{"formula": "InPtZnZr", "case": "(110) slab, about 9 Å thick, with cadmium in place of the outermost indium", "xc": "r²SCAN", "workfunction [eV]": 4.4}
{"formula": "dicopper tin trisulfide", "sg": "Imm2", "case": "(010) face, 17.1 Å thick film", "xc": "SevenNet-l3i5 (machine-learned potential)", "surface energy per unit area [J/m²]": 0.2}
{"formula": "Cu2Se3Te", "sg": "Cc", "xc": "HSE", "atomic volume [A^3/atom]": 24}
{"formula": "CuNi3SbSn2", "sg": "Cm", "case": "(010) face, 8.0 Å thick film", "xc": "r²SCAN", "surface energy per unit area [J/m²]": 1.3}
{"formula": "MnPt9Zr2", "sg": "P4/mmm", "case": "neutral Zr antisite on the Pt site (site 1 of 4), 24 atoms per supercell", "xc": "GGA-PBEsol", "density of states N(E) averaged over approximately EF ± 0.4 eV [states/eV per atom]": 0.406, "DOS spin polarization near EF [%]": -1.88, "net magnetic moment of the simulation cell (spin only) [μB]": 8.442, "largest on-site spin moment [μB]": 3.714}
{"formula": "PtTa5", "sg": "C2/m", "case": "(100) face, 9.6 Å thick film", "xc": "GGA-PBEsol", "theoretical bandgap [eV]": 0.0}
{"formula": "F5SrTi", "sg": "C2/c", "xc": "r²SCAN+rVV10", "theoretical widest DOS gap near the Fermi level EF [eV]": 4.577, "theoretical energy of the lowest unoccupied state relative to the highest occupied state [eV]": 1.072}
{"formula": "Ag3Al2Sc", "sg": "P63/mmc", "case": "neutral Al antisite on the Sc site, 36 atoms per supercell", "xc": "OFR2", "density of states N(E) averaged over approximately EF ± 0.4 eV [states/eV per atom]": 0.425}